Simulation summary

Within r²SCAN, rhombohedral Al3 Zn5 (R$\bar{3}$m) is found to have a wavelength (dip in reflectance) of 570 nm and a reflectance (dip in reflectance) of 73 %.
Within r²SCAN, tetragonal Co3 Ga4 Ni1 (P4/mmm) (remark: metallic, and in good metals electrons carry most of the heat) is found to have a bulk over shear modulus of 2.21, a longitudinal sound speed of 5.63 km/s, a transverse sound speed of 2.99 km/s, a mean sound speed of 3.35 km/s, a Debye temperature of 438 K and a minimum lattice thermal conductivity of 1.3 W/(m K).
tetragonal Ba1 Ru4 Sn6 (I$\bar{4}$2m) was studied in r²SCAN, where its permittivity at 633 nm (ε1) equals 15 and its permittivity at 633 nm (ε2) equals 16.
triclinic Cl6 Li2 Mn1 Rb1 (P1) was studied in r²SCAN+U+rVV10, where its energy above hull equals 79 meV/atom and its density equals 2.58 g/cm³.
trigonal Sc7 Zr2 (P$\bar{3}$1m) was studied in r²SCAN, where its states at the Fermi level per eV per atom of its element (Sc 3d) equals 1.01 and its states at the Fermi level per eV per atom of its element (Zr 4d) equals 0.76.
monoclinic Br2 Cl2 K1 Nb1 O1 (C2) was studied in r²SCAN+rVV10, where its quadrupole coupling size (Cl) equals 17.0 MHz and its highest NQR line (Cl) equals 8.63 MHz.
Within r²SCAN, hexagonal Fr1 Gd1 O2 (P6$_{3}$/mmc) is found to have an electron mass (in the ab plane) of 0.37 m_e and an electron mass (along c) of 0.79 m_e.
monoclinic O8 Sr1 Ti1 V2 (C2/c) was studied in HSE06, where its calculated least direct gap equals 4.01 eV and its calculated band gap with spin-orbit coupling equals 3.94 eV.